Formula	Space group	System	Theory	Remark	Result
wurtzite AlN	P63mc	interstitial Li, charge +1, no free-carrier scattering, 1e20 defects/cm³	PBEsol (partly with r2SCAN force constants) + T-matrix and Boltzmann transport	the same calculation in r2SCAN missed its lab check on dopants that give free carriers; the defect's scattering is probably a little low	mean phonon-defect scattering rate (2 THz) 0.13 ns⁻¹; mean phonon-defect scattering rate (3 THz) 0.71 ns⁻¹; mean phonon-defect scattering rate (4 THz) 2.4 ns⁻¹; mean phonon-defect scattering rate (6 THz) 19 ns⁻¹; mean phonon-defect scattering rate (8 THz) 81 ns⁻¹; mean phonon-defect scattering rate (12 THz) 80 ns⁻¹
zinc-blende Ge<sub>0.5</sub>Si<sub>0.5</sub>	-	bromine dopant on a germanium site, ordered model, charge +1, no free-carrier scattering, 1e20 defects/cm³	PBEsol (partly with r2SCAN force constants) + T-matrix and Boltzmann transport	the same calculation in r2SCAN missed its lab check on dopants that give free carriers; rough, as its electronic state depends on the k-points; the real, disordered material conducts heat much less well	mean phonon-defect scattering rate (0.5 THz) 0.091 ns⁻¹; mean phonon-defect scattering rate (1 THz) 1.8 ns⁻¹; mean phonon-defect scattering rate (1.5 THz) 29 ns⁻¹; mean phonon-defect scattering rate (2 THz) 120 ns⁻¹; mean phonon-defect scattering rate (3 THz) 96 ns⁻¹; mean phonon-defect scattering rate (4 THz) 110 ns⁻¹
4H-SiC	-	tungsten interstitial, 4H polytype, neutral, 1e20 defects/cm³	r2SCAN + T-matrix and Boltzmann transport	this method missed its lab check	mean phonon-defect scattering rate (2 THz) 4.4 ns⁻¹; mean phonon-defect scattering rate (3 THz) 39 ns⁻¹; mean phonon-defect scattering rate (4 THz) 360 ns⁻¹; mean phonon-defect scattering rate (6 THz) 340 ns⁻¹; mean phonon-defect scattering rate (8 THz) 190 ns⁻¹; mean phonon-defect scattering rate (12 THz) 210 ns⁻¹
alpha-Al2O3	R-3c	Ni on Al's site, charge +1, no free-carrier scattering, 1e20 defects/cm³	PBEsol (partly with r2SCAN force constants) + T-matrix and Boltzmann transport	the same calculation in r2SCAN missed its lab check on dopants that give free carriers; the defect's scattering is probably a little low	mean phonon-defect scattering rate (2 THz) 0.25 ns⁻¹; mean phonon-defect scattering rate (3 THz) 1.4 ns⁻¹; mean phonon-defect scattering rate (4 THz) 5.4 ns⁻¹; mean phonon-defect scattering rate (6 THz) 45 ns⁻¹; mean phonon-defect scattering rate (8 THz) 60 ns⁻¹; mean phonon-defect scattering rate (12 THz) 72 ns⁻¹
InP	-	germanium dopant on an indium site, charge +1, no free-carrier scattering, 1e20 defects/cm³	r2SCAN + T-matrix and Boltzmann transport	this method missed its lab check on dopants that give free carriers; the defect's scattering is probably a little low	mean phonon-defect scattering rate (0.5 THz) 0.018 ns⁻¹; mean phonon-defect scattering rate (1 THz) 0.43 ns⁻¹; mean phonon-defect scattering rate (1.5 THz) 5.1 ns⁻¹; mean phonon-defect scattering rate (2 THz) 27 ns⁻¹; mean phonon-defect scattering rate (3 THz) 70 ns⁻¹
ZnInGaO<sub>4</sub>	#160	yttrium dopant on a zinc site, ordered model, charge +1, no free-carrier scattering, 1e20 defects/cm³	HSE06 (partly with r2SCAN force constants) + T-matrix and Boltzmann transport	the same calculation in r2SCAN missed its lab check on dopants that give free carriers; the defect's scattering is probably a little low; the real, disordered material conducts heat much less well	mean phonon-defect scattering rate (0.5 THz) 0.031 ns⁻¹; mean phonon-defect scattering rate (1 THz) 0.45 ns⁻¹; mean phonon-defect scattering rate (1.5 THz) 3.4 ns⁻¹; mean phonon-defect scattering rate (2 THz) 12 ns⁻¹; mean phonon-defect scattering rate (3 THz) 56 ns⁻¹; mean phonon-defect scattering rate (4 THz) 24 ns⁻¹
beta-Ga<sub>2</sub>O<sub>3</sub>	-	hafnium dopant on a gallium site, octahedral Ga site, charge +1, no free-carrier scattering, 1e20 defects/cm³	r2SCAN + T-matrix and Boltzmann transport	this method missed its lab check on dopants that give free carriers; the defect's scattering is probably a little low; the longest shear waves are probably too slow	mean phonon-defect scattering rate (1 THz) 0.40 ns⁻¹
C	Fd-3m	interstitial Cr, neutral, 1e20 defects/cm³	PBEsol (partly with r2SCAN force constants) + T-matrix and Boltzmann transport	the same calculation in r2SCAN missed its lab check; from a small supercell, whose images affect the defect strongly; rough, as a distortion around the defect is nearly unstable	mean phonon-defect scattering rate (4 THz) 1000 ns⁻¹; mean phonon-defect scattering rate (6 THz) 160 ns⁻¹; mean phonon-defect scattering rate (8 THz) 300 ns⁻¹; mean phonon-defect scattering rate (12 THz) 320 ns⁻¹; mean phonon-defect scattering rate (16 THz) 230 ns⁻¹; mean phonon-defect scattering rate (24 THz) 200 ns⁻¹
Ge	-	cadmium substitutional, charge -2, no free-carrier scattering, 1e20 defects/cm³	PBEsol (partly with r2SCAN force constants) + T-matrix and Boltzmann transport	the same calculation in r2SCAN missed its lab check on dopants that give free carriers; the host's gap nearly or wholly closes in this functional; sensitive to a small gap between the defect's levels	mean phonon-defect scattering rate (0.5 THz) 0.088 ns⁻¹; mean phonon-defect scattering rate (1 THz) 2.4 ns⁻¹; mean phonon-defect scattering rate (1.5 THz) 150 ns⁻¹; mean phonon-defect scattering rate (2 THz) 97 ns⁻¹; mean phonon-defect scattering rate (3 THz) 59 ns⁻¹; mean phonon-defect scattering rate (4 THz) 5.7 ns⁻¹
monoclinic HfO2	P21/c	H on O's site, threefold O site, charge +1, no free-carrier scattering, 1e20 defects/cm³	r2SCAN + T-matrix and Boltzmann transport	this method missed its lab check on dopants that give free carriers; the defect's scattering is probably a little low; the host's anharmonic force constants fit less well than usual	mean phonon-defect scattering rate (1.5 THz) 1.2 ns⁻¹; mean phonon-defect scattering rate (2 THz) 4.6 ns⁻¹; mean phonon-defect scattering rate (3 THz) 18 ns⁻¹; mean phonon-defect scattering rate (4 THz) 26 ns⁻¹; mean phonon-defect scattering rate (6 THz) 45 ns⁻¹; mean phonon-defect scattering rate (8 THz) 57 ns⁻¹
GaP	-	copper interstitial, charge +1, no free-carrier scattering, 1e20 defects/cm³	PBEsol (partly with r2SCAN force constants) + T-matrix and Boltzmann transport	the same calculation in r2SCAN missed its lab check on dopants that give free carriers; the defect's scattering is probably a little low	mean phonon-defect scattering rate (0.5 THz) 0.016 ns⁻¹; mean phonon-defect scattering rate (1 THz) 0.58 ns⁻¹; mean phonon-defect scattering rate (1.5 THz) 19 ns⁻¹; mean phonon-defect scattering rate (2 THz) 130 ns⁻¹; mean phonon-defect scattering rate (3 THz) 49 ns⁻¹
MgO	-	carbon dopant on a magnesium site, charge +2, C relaxed off the site, no free-carrier scattering, 1e20 defects/cm³	PBEsol (partly with r2SCAN force constants) + T-matrix and Boltzmann transport	the same calculation in r2SCAN missed its lab check on dopants that give free carriers; the defect's scattering is probably a little low	mean phonon-defect scattering rate (2 THz) 4.9 ns⁻¹; mean phonon-defect scattering rate (3 THz) 20 ns⁻¹; mean phonon-defect scattering rate (4 THz) 48 ns⁻¹; mean phonon-defect scattering rate (6 THz) 230 ns⁻¹; mean phonon-defect scattering rate (8 THz) 250 ns⁻¹; mean phonon-defect scattering rate (12 THz) 280 ns⁻¹